First-principles data

r2SCAN (unrelaxed, k points: 4) predicts that P for Si in plane 3 (site 1, with 4 Si as neighbours) at a contact of amorphous Ti0.33Si0.67 on Si, sample 4 has an impurity segregation energy from the bulk of -0.55 eV and a shift in the Schottky barrier for electrons of -0.782 eV.

HSE06 + spin-orbit coupling gives substitutional B on Si site 4 of plane 5, with 4 Si nearest neighbors, in sample 4 of an amorphous Ti0.33Si0.67 contact to Si an impurity segregation energy from the bulk of -0.18 eV and a shift in the Schottky barrier for electrons of 1.293 eV.